Computed values

[PBEsol+DMFT] KNaCuS2 [Cmc2_1, #36]: calculated VBM–CBM gap = 0.00 eV
[r2SCAN] Ba3IrO7(100) slab [P4/mbm, #127], film thickness 11.6 Å: magnetic moment per atom = 0.09 μ_B/atom
[HSE06] NbSn(001) slab [Cmcm, #63], film thickness 17.7 Å (remark: doubtful: it includes the strain energy of another functional's geometry): γ_surf = 1.92 J m⁻²
[HSE06] Ta3Cr(110) slab [P4/mmm, #123], film thickness 6.7 Å (remark: doubtful: it includes the strain energy of another functional's geometry): γ_surf = 2.91 J m⁻²
[HSE06] ScSe2, neutral V(Se) (4-fold site) in a sheet, 36-site supercell: ionization potential = 6.49 eV
[PBEsol] Ni2SiO4 [Fd-3m], Re substituting for Si, 1 in 8 (remark: doubtful): total spin moment per cell = 29 μ_B, maximum atom-resolved spin moment = 1.564 μ_B
[LDA] YNiAu [P21/c], (001) surface, 10.3 Å film: DOS within ~0.2 eV of EF = 0.677 states/eV per atom
[HSE06] ordered Cs0.5Rb0.5PbBr3 [P4/mmm, #123]: density = 4.381 g cm⁻³, mean nearest-neighbour (NN) spacing = 3.221 Å, average bond length from Cs to its 12 closest atoms = 4.219 Å, average bond length from Rb to its 12 closest atoms = 4.198 Å